Simulation summary

gas-phase dissociation AsHPh → AsH + Ph | ωB97M-V//ωB97X-D3(BJ) (remark: not checked against measurements) | bond cleavage energy at 0 K 3.10 eV
unimolecular decomposition of CHF₂CHF(g) to CHF₂CF(g) and H(g), parent molecule: 1,2,2-trifluoroethyl radical | ωB97M-V//ωB97X-D3(BJ) (remark: not checked against measurements) | bond cleavage energy at 0 K 4.00 eV